Calculations on neutral Ti_Mo (next to 8 Mo) in tetragonal Mo5 Ta2 Ti1 [I4/mmm, #139] (32-atom cell, from the pure elements) with r2SCAN yield a formation energy of 0.12 eV.